* Sb<sub>4</sub>SSe<sub>5</sub>, ultrathin sheet: PBE calculated smallest direct gap 0.856 eV
* Sr2PbO4-type cadmium stannate: PBE0@PBE calculated band gap 2.45 eV
* Hf<sub>4</sub>Zr<sub>2</sub>CN<sub>5</sub> (space group Cm, No. 8): PBE volume 12.0 Å³ per atom
* InGaSe<sub>2</sub> (space group R3m, No. 160), under uniaxial strain of +1.2% in the [11-20] direction: SevenNet-l3i5+D3(BJ) (machine-learned potential) volume 27.0 Å³ per atom
* SrBiO<sub>2</sub>I (space group Cmcm, No. 63), (010) biaxial strain, ε = +1%: r²SCAN+D4 static permittivity 13.1
* Cu<sub>4</sub>NH (space group P-43m, No. 215), (001) biaxial strain, ε = +2.4%: PBE+D3(BJ) lowest optical phonon at the zone centre (negative if imaginary) 45.50 cm⁻¹
* GaBBi<sub>2</sub> (space group P3m1, No. 156): r2SCAN (remark: doubtful: it includes the strain energy of another functional's geometry) energy of formation 0.52 eV per atom
* Zr<sub>2</sub>Ti<sub>2</sub>Si<sub>3</sub>Ge (space group Pm, No. 6), (100) biaxial strain, ε = +1.2%: PW91 density of states within about 0.2 eV of the Fermi level 0.379 states/eV per atom
* ZrTi<sub>3</sub>O<sub>8</sub> (space group Cmmm, No. 65): vdW-DF hole mass (harmonic mean over directions) 2.533 m_e
* CdZn<sub>3</sub>O<sub>4</sub> (space group R3m, No. 160), (0001) biaxial strain, ε = +1.5%: PBEsol strain normal to the (0001) plane -1.270 %
* CaLaBi2O6 (space group Fm-3m): PBE bulk modulus 112 GPa
* SnWO<sub>5</sub> (space group Cc, No. 9), pressure: 6 GPa: MS2 mean electron mass 1.31 electron masses
* TeI, sheet, +1.5% biaxial strain in its plane: r2SCAN electron affinity 4.56 eV
* Sc<sub>4</sub>V<sub>3</sub>As<sub>3</sub> (space group P6<sub>3</sub>mc, No. 186): PBE lattice constant a 8.358 Å, lattice constant c 6.106 Å
* BiSbSe<sub>2</sub>Te (space group R3m, No. 160): PET-MAD-S 1.6+D3(BJ) (machine-learned potential) shear modulus (Hill average) 18.49 GPa, Young's modulus (Hill average) 47.17 GPa, elastic constant C11 70.28 GPa, elastic constant C12 23.58 GPa, elastic constant C13 23.31 GPa, elastic constant C33 43.03 GPa
* Mo6PtAl (space group Pm-3): PBE (remark: doubtful: it includes the strain energy of another functional's geometry) energy of formation -0.16 eV per atom
* NaSb<sub>2</sub>NbO<sub>6</sub> (space group P4mm, No. 99): HSE06@PBE calculated band gap 1.64 eV
* KAgBr<sub>2</sub> (space group P-3m1, No. 164), (0001) biaxial strain, ε = -0.75%: LDA volume 26.6 Å³ per atom
* BiAsSe4 (space group Cm): PET-OMat-S (machine-learned potential) bulk modulus 29 GPa
* Cu<sub>2</sub>SSe (space group P3m1, No. 156): PBEsol volume 17.7 Å³ per atom
* GeSb<sub>2</sub>S<sub>4</sub> (space group R3m, No. 160): HSE06 (remark: doubtful: the step to a band edge, which was taken from another method's bands, may not hold here) calculated smallest direct gap 0.307 eV
* delafossite ScCuO<sub>2</sub> (space group R-3m, No. 166), pressure: 3 GPa: LDA (remark: doubtful) hole mass (harmonic mean over directions) 0.858 m_e
* Li<sub>6</sub>SbAsO<sub>8</sub> (space group P2, No. 3): HSE06@PBE calculated smallest direct gap 5.120 eV
* Ba<sub>2</sub>SnTiO<sub>6</sub> (space group Fm-3m, No. 225): PBE lowest optical phonon at the zone centre (negative if imaginary) 113.9 cm⁻¹, mean electronic relative permittivity 5.334, long-wavelength refractive index (mean over directions) 2.310, birefringence (extraordinary less ordinary index) 0.000